formula	system	method	remark	net areal density of Mo atoms added per cycle at 400 °C [atoms/nm²]	net areal density of Si atoms added per cycle at 400 °C [atoms/nm²]
thermal ALD of MoSi2 on Si-terminated hexagonal MoSi2(10-11) from MoOCl4, then SiH4	doses: 10 Pa for 2 s then 100 Pa for 10 s, with 5 s purges	a mean-field microkinetic model on r²SCAN+rVV10//rev-vdW-DF2 (worse than guessing on published processes)	this model missed its lab check; some by-products' volatility is assumed; saturation is unsure, as dense layers rebuild the surface; no growth of MoSi2; that may be false, as this functional puts deposition too far uphill; the amount may depend on the film's assumed reach	-0.047	-0.094